We ran DFT-HSE06 on a slab model of the (100) surface of AsPdRh (thickness ≈ 8 Å, indices referred to the ordered cell, Ir substituted for the outermost Rh) and found that its calculated band gap is 0.00 eV.

When Ga2Pt2ScSr [P-3m1, No. 164] is calculated with DFT-PBEsol, the calculated band gap is 0.00 eV.

When the (101) surface of CoSn4 [P4/nbm, No. 125] (8.3-Å-thick slab) is calculated with r2SCAN+rVV10, the calculated band gap is 0.00 eV.

We ran HISS on an ultrathin sheet of ordered Hf0.75Zr0.25S0.5Se1.5 [Pm, No. 6] (number of layers: 1) and found that its calculated band gap is 1.67 eV.

When a (0001) film of CoNi3Cu2 (about 12 Å thick, with Pt for the outermost Ni) is calculated with DFT-HSE06, the calculated band gap is 0.00 eV.

We ran v2-sregTM on the (11-20) surface of AgAs2AuBa2 [P-6m2, No. 187] (9.1-Å-thick slab) and found that its calculated band gap is 0.52 eV.

When Cu2HgGeSe2Te2 [Fmm2] is calculated with DFT-HSE06 (remark: doubtful), the calculated band gap is 0.31 eV.

When a slab model of the (10-10) surface of NbP3Ta2 (~10 Å thick ({11-20} of the parent hexagonal lattice)) is calculated with HISS+SOC, the calculated band gap is 0.00 eV.

We ran rVV10 on an ultrathin sheet of Mn2S6Ti [C2/m, No. 12] (2-layer stack) and found that its calculated band gap is 0.00 eV.

We ran DFT-HSE06 on the (0001) surface of Rh3Ru4 [P6_3/m, No. 176] (6.4-Å-thick slab) and found that its calculated band gap is 0.00 eV.

We ran DFT-r2SCAN on the (11-20) surface of Ga3B2NP4 [R3m] (6.9 Å film) and found that its calculated band gap is 1.13 eV.

We ran DFT (LDA) on the (100) surface of ZrAsS [Immm] (5.4 Å film) and found that its calculated band gap is 0.00 eV.

When FeRu2B3 [R32] is calculated with HISS, the calculated band gap is 0.00 eV.

When the (110) surface of ordered FrBr0.4I0.6 [C2/m, No. 12] (15.2-Å-thick slab) is calculated with DFT-HSE06, the calculated band gap is 4.22 eV.

We ran evGW@r2SCAN on SSe2Sr6Te3 [Cm, No. 8] and found that its calculated band gap is 3.29 eV.

When the (100) surface of Li2MgO4Ti [I-4m2, No. 119] (6.0-Å-thick slab) is calculated with DFT-HSE06, the calculated band gap is 3.66 eV.

We ran DFT-HSE06 on AsCaO8PZr [Cm, No. 8] and found that its calculated band gap is 5.35 eV.

We ran HSEsol on the (110) surface of AgInLa4 [P4/mmm, No. 123] (5.5-Å-thick slab) and found that its calculated band gap is 0.00 eV.

When a (10-11) film of Co2PtNi2 (about 9 Å thick (on the ordered crystal's own axes), with Pd for the outermost Co) is calculated with DFT-HSE06, the calculated band gap is 0.00 eV.

We ran DFT-PBEsol on the (110) surface of C1b MnRhSb (6.4-Å-thick slab) and found that its calculated band gap is 0.00 eV.

We ran GW (G0W0 from HSE06) on Br6GeSn2 [P-31m, No. 162] and found that its calculated band gap is 3.29 eV.

We ran r2SCAN+D3(BJ) on the (100) surface of Cs2F5OSb [I4mm, No. 107] (12.6-Å-thick slab) and found that its calculated band gap is 3.83 eV.

When the (010) surface of Ag2CdSiS3Se [Cm] (11.7 Å film) is calculated with r2SCAN+rVV10, the calculated band gap is 1.76 eV.

When an ultrathin sheet of MnS4Sn [P2/m, No. 10] (3-layer stack) is calculated with DFT-HSE06 (remark: doubtful), the calculated band gap is 0.45 eV.

We ran DFT (LDA) on the (101) surface of Br2Cl4OsRb2 [I4/mmm, No. 139] (11.6-Å-thick slab) and found that its calculated band gap is 0.00 eV.

When the (100) surface of YSc2N3 [P21/m] (16.9 Å film) is calculated with HISS, the calculated band gap is 1.03 eV.

When the (100) surface of CaRhSi [P4/nmm, No. 129] (14.3-Å-thick slab) is calculated with HISS, the calculated band gap is 0.00 eV.

We ran DFT-r2SCAN on the (10-10) surface of InLaRu [P-62m, No. 189] (6.4-Å-thick slab) and found that its calculated band gap is 0.00 eV.

We ran DFT-r2SCAN on the (010) surface of Al2GaRu3 [Cmmm, No. 65] (6.3-Å-thick slab) and found that its calculated band gap is 0.00 eV.

When the (10-10) surface of CrRh5 [P-62m, No. 189] (8.0-Å-thick slab) is calculated with DFT-HSE06, the calculated band gap is 0.00 eV.

We ran DFT-r2SCAN on ordered Ta0.5Nb0.5As2 [P2/m, No. 10] and found that its calculated band gap is 0.00 eV.

We ran HSE06+D3 on an ultrathin sheet of InS3Si [P-31m, No. 162] (number of layers: 1) and found that its calculated band gap is 2.94 eV.